DFT results

ωB97M-V//ωB97X-D3(BJ) run on the gas-phase dissociation Si(nPr)(OMe)2⁻ → Si(nPr)(OMe) + OCH3⁻ (remark: not checked against measurements) finished: E_diss at 0 K = 3.02 eV